Simulation summary

When a complex of carbon substituting for phosphorus and a phosphorus-on-indium antisite defect in cubic indium(III) phosphide (#216) (C3v-symmetric defect, net charge -1) is calculated with HSE06 at r2SCAN's lattice, the P–C bond length at the defect (64-site supercell, single k-point) is 1.728 Å.